According to HSE06 on r²SCAN geometries, an O atom (bonded to 3 In at 2.04 to 2.17 Å) in amorphous In-Zn oxide (In:Zn = 2:1) (defect-free, quenched sample 7) (remark: such values missed their lab check; a learned potential made the glass) has a quadrupole coupling C_Q of ¹⁷O of 3.16 MHz. According to HSE06 at r²SCAN's lattice, a C–Zn defect pair (C_{O}–Zn_{Al}) in alpha-Al2O3 (charge +1, C1 symmetry, local vibrational mode: the only one) (remark: its lab check passed, but had no case like this; may lie within the host's longitudinal optical band) has a harmonic wavenumber of 947 cm-1. At the HSE06 on r²SCAN geometries level, a Ga atom (bonded to 4 O at 1.83 to 1.88 Å) (the 2nd highest in coupling of 5 such) in amorphous In-Ga-Zn oxide (In:Ga:Zn = 2:3:1) (defect-free, quenched sample 3) (remark: such values missed their lab check; a learned potential made the glass) shows a quadrupole coupling C_Q of ⁷¹Ga of 14.8 MHz. According to ωB97M-V//ωB97X-D3(BJ), the reactant complex of the gas-phase protolysis Al(CH3CH(CH3)O)(CH3)2 + CH3CH2OH → Al(CH3CH2O)(CH3)2 + CH3CH(CH3)OH (singlet) (remark: not checked against measurements) has an enthalpy at 298 K relative to the separated reactants of -87.3 kJ/mol. According to RPBE//rev-vdW-DF2, N2O adsorbed on Ru(0001) with an O precoverage of 9.8 nm⁻² (A = 1.02 nm²) (remark: the same calculation in rev-vdW-DF2 missed its lab check on clean surfaces; an adsorbed state may be short-lived) has a change in adsorption energy from the clean surface (positive if weaker) of 0.13 eV. At the rev-vdW-DF2 on r²SCAN+rVV10 geometries level, one Ne atom in amorphous ZrSiO4 (remark: not checked against measurements; a learned potential made the glass) shows a solution energy at the lowest site (from the free gas, negative if bound, median over 5 cells) of 0.05 eV. At the optB86b-vdW on r²SCAN geometries level, a substitutional Os impurity at the B site (Os_{B}) in ZrB2 (P6/mmm, #191) (chemical potentials bounded by the elemental phases or spontaneous vacancy formation, competing compounds not considered) (remark: not checked against measurements; may not be converged with the cell's size) shows a solution energy (Zr-rich, Os from bulk Os) of 4.89 eV and a solution energy (B-rich, Os from bulk Os) of 6.47 eV. At the PBEsol ΔSCF on HSE06 geometries level, a Si atom (bonded to 3 N at 1.79 to 2.07 Å; 3.5 Å from the defect's centre; 6.2 Å into the amorphous Si3N4 from the other interface) at an N vacancy (charge -3; 4.6 Å into the amorphous Si3N4 from the interface) in a stack of SiO2-covered Si3N4 (remark: atoms' shifts narrowly missed their lab check; one small model of the interface; atoms move off their sites; the frozen core made Si's shifts 12% too large in test molecules) shows a final-state (screening) part of the Si 2p shift (relative to the mean line inside the amorphous Si3N4 without the defect) of -0.20 eV. At the r²SCAN on r²SCAN+rVV10 geometries level, a C atom (bonded to 2 H, N and C; one of 4 alike) of intact adsorbed SiH2(NEt2)2 on TaN(100) (cubic, clean, distorted) (surface coverage 0.65 nm⁻²) (remark: the thin slab distorts; the surface is metastable, as it has a lower form; the hole is probably overscreened in this small cell) shows a Bader charge of C (with the core hole, counting its charge) of -0.76 e and an adsorbate's gain of Bader electrons with the core hole (which overstates the charge transfer) of 0.44. At the r²SCAN ΔSCF level, a Ga atom (with a share of the trapped electrons; neighbours O at 1.87, 1.89, 1.96 and 1.98 Å; nearest metal In at 2.71 Å; 1.7 Å from the defect) at an O vacancy (charge 0; the missing O was bonded to 1 In and 2 Ga; nearest metals Ga at 1.7 Å, In at 1.8 Å, Ga at 2.4 Å, Ga at 3.4 Å and Ga at 3.4 Å) in indium gallium oxide (amorphous, 1 In per 2 Ga) (remark: not checked against measurements; a learned potential made the glass; it may ionize in a larger cell) shows a core-level Ga 2p binding-energy shift (relative to its element's mean in the defect-free film) of -1.08 eV. At the PBEsol on rescaled r²SCAN geometries level, a substrate-free layer, 1.07 nm thick, parallel to the (100) plane of Cu (Fm-3m, #225) (slab of 6 atomic layers, ordered N adlayer (7.8 atoms/nm²) on the top surface) (remark: this method missed its lab check on elements' work functions) shows a work function (mean of the top and bottom faces) of 4.71 eV. According to r²SCAN ΔSCF on r²SCAN+rVV10 geometries, a Mo atom (in a molecule with no bond to the surface; bonded to 12 C) of intact adsorbed Mo(C6H6)2 on SiO2(101) (α-cristobalite, single SiOH: 4.9 nm⁻²) (surface coverage 0.61 nm⁻²) (remark: its lab check passed, but had no case like this; its calibration, in a metal, may not carry over; less sure for a transition metal in a compound) has a core-level Mo 3d5/2 binding energy (from the vacuum level of the adsorbate-free surface, calibrated to one measured line) of 232.60 eV.